{"compound": "Mn2Pd9Sb", "space_group": "P4/mmm", "method": "DFT-r2SCAN", "saturation magnetization [T]": 0.61, "spin polarization ratio at the Fermi level [%]": -20}